DFT results

formula & space group & theory & result \\
\hline
L10 FePd & P4/mmm & MEAM (force field) & ΔE relative to the CsCl-type structure -245.5 meV atom⁻¹ \\
indium yttrium selenide (InYSe$_{2}$) & Cccm & DFT-HSE06 & calculated bandgap 0.0 eV \\